Crystal & Symmetry & Method & Average distance from the As site to its 5 nearest neighbors [Å] \\
\hline
ordered Ta$_{0.5}$Nb$_{0.5}$As & No. 6 & r²SCAN & 2.583 \\